Simulation summary

With vdW-DF2, we obtain for OCH3/Cu(111), clean surface (molecular adsorption, coverage 1.14 nm⁻²) a shortest interfacial O-Cu bond, adsorbate O to substrate Cu of 2.08 Å.